Calculated properties

r²SCAN gives Ca2SnO4 (Pbam) a Fröhlich binding energy for holes of 338 meV and an electron polaron binding energy (Fröhlich model) of 113 meV.

r²SCAN predicts that C-type Lu<sub>2</sub>Si<sub>2</sub>O<sub>7</sub> has a Fröhlich binding energy for holes of 405 meV and an electron polaron binding energy (Fröhlich model) of 147 meV.

r²SCAN predicts that 2H-MoS<sub>2</sub> (P6<sub>3</sub>/mmc) has a Fröhlich binding energy for holes of 0.4 meV and an electron polaron binding energy (Fröhlich model) of 0.5 meV.

r²SCAN predicts that tetragonal BeCdSn2P4 (I-4, tetragonal) has a Fröhlich binding energy for holes of 8 meV and an electron polaron binding energy (Fröhlich model) of 7 meV.